| formula | system | theory | remark | Cu 2p3/2 XPS peak position on a Fermi-referenced binding-energy scale calibrated with one measured line [eV] | Cu 2p3/2 relative binding energy (substrate line set to zero) [eV] | Cu 2p3/2 initial-state shift vs. the substrate line [eV] | Cu 2p3/2 XPS shift due to final-state effects, measured from the substrate's own peak [eV] |
|---|---|---|---|---|---|---|---|
| clean (111) surface of copper | surface Cu atom (bonded to 9 Cu, and to S of the adsorbate; 0.1 Å above the adsorbate-free surface's top heavy atom) beside intact adsorbed thiophene, areal coverage of 1.14 per square nanometer | r2SCAN ΔSCF on r2SCAN+rVV10 geometries | its lab check passed, but had no case like this | 932.85 | 0.04 | 0.02 | 0.02 |